Compound & Case & Functional & Remark & Result \\
\hline
H/Si(110) (initially one H atop each surface Si) with 1.6 × 10¹⁴ cm⁻² of added HCl & recoil ejection of SiHCl2 from the surface, kick along the outward normal to the group SiHCl2 as a whole, which has 1 Si-Si bond to the surface and whose Si lies 1.09 Å below the highest atom, 1.25 nm² cell at 0 K, one trajectory after a recoil of 4.212 eV & r2SCAN molecular dynamics & - & ΔPE at 18.39 fs 0.51 eV; ΔPE at 40.39 fs 1.29 eV; ΔPE at 64.59 fs 2.21 eV; ΔPE at 97.59 fs 3.20 eV; ΔPE at 156.99 fs 3.41 eV \\
hydroxylated monoclinic HfO2(001), with 7.6 bridging OH per nm², then modified (OH replaced by F: 0.9 per nm²) & recoil ejection of Hf from the surface, kick along the outward normal to the Hf atom, which has 5 Hf-O and 1 Hf-F bonds to the surface and lies 1.75 Å below the highest atom, 1.06 nm² cell at 0 K, one trajectory after a recoil of 17.22 eV & r2SCAN molecular dynamics & may be off, as the trajectory didn't conserve energy well & ΔPE at 135.95 fs 10.09 eV; ΔPE at 174.29 fs 10.21 eV; ΔPE at 211.62 fs 11.57 eV; ΔPE at 248.35 fs 12.12 eV \\
bare α-SiO$_{2}$ (quartz) (0001), siloxane-closed & one impact of a neutral 25 eV H atom, incident along the normal, aimed at a point 0.1 Å from the highest Si atom, on a line that passes 1.57 Å from O at the top and 1.51 Å from O 0.1 Å below the top, slab at 0 K, depths below the host's highest atom, negative above it & r2SCAN molecular dynamics & the pseudopotentials make the closest collision's repulsion too low; one trajectory, not a mean & ΔPE at 5.8 fs 1.81 eV; ΔPE at 6.8 fs 0.72 eV; ΔPE at 7.7 fs 0.67 eV; ΔPE at 8.7 fs 0.94 eV; ΔPE at 50.2 fs 1.20 eV \\
initially bare TiN(100), then modified (added O: 8.4 per nm²) & recoil ejection of O from the surface, kick along the outward normal to the O atom, which has 2 O-Ti bonds to the surface and is outermost, 0.71 nm² cell at 0 K, one trajectory after a recoil of 11.04 eV & r2SCAN molecular dynamics & - & ΔPE at 51.16 fs 8.40 eV; ΔPE at 62.3 fs 8.29 eV \\
Mo(110) + 0.5 ML O (3-fold hollow, 2×1) & one impact of a neutral 50 eV Ar atom, incident along the normal, aimed at a point 0.1 Å from the highest Mo atom, on a line that passes 1.77 Å from O 1.1 Å above the top and 1.78 Å from O 1.1 Å above the top, slab at 0 K, depths below the host's highest atom, negative above it & r2SCAN molecular dynamics & one trajectory, not a mean & ΔPE at 116 fs 26.07 eV; ΔPE at 447.6 fs 12.86 eV \\
initially bare Al(111), then modified (added Cl: 14.5 per nm²) & recoil ejection of AlCl from the surface, kick along the outward normal to the group fragment of 1 Al and 1 Cl as a whole with ligands that it shared with its neighbours, which has 8 Al-Al and 1 Cl-Al bonds to the surface and whose Al lies 5.68 Å below the highest atom, 0.83 nm² cell at 0 K, one trajectory after a recoil of 11.31 eV & r2SCAN molecular dynamics & - & ΔPE at 8.97 fs 0.56 eV; ΔPE at 18.46 fs 1.99 eV; ΔPE at 28.52 fs 4.16 eV; ΔPE at 41.18 fs 5.55 eV; ΔPE at 59.81 fs 5.76 eV; ΔPE at 83.73 fs 6.27 eV \\